Crystal, Space group, Case, Functional, Remark, Result
tetragonal CdMgSi2As4, I-4, "Al substitutional on Si, Wyck. 2b, frac. coords. 0 0 0.5", r2SCAN with HSE06 band edges, -, (−1/0) thermodynamic transition level above the valence band edge 0.03 eV; (−1/0) thermodynamic transition level below the conduction band edge 1.85 eV
corundum (Al2O3), -, Mg substitutional on Al neighboring a Hf substitutional on Al, r2SCAN, -, (−1/0) thermodynamic transition level above the valence band edge 6.42 eV; (−2/−1) thermodynamic transition level above the valence band edge 6.99 eV
orthorhombic UO2Cl2, Pnma, Cl-site vacancy, DD-RSH-CAM, further charges may be stable, (0/+1) thermodynamic transition level above the valence band edge 2.58 eV; (0/+1) thermodynamic transition level below the conduction band edge 2.80 eV
tetragonal Bi2TbO4Br, P4/mmm, Se substitutional on Br, HSE06, 4f levels left out, (−1/0) thermodynamic transition level above the valence band edge 1.08 eV; (−1/0) thermodynamic transition level below the conduction band edge 1.19 eV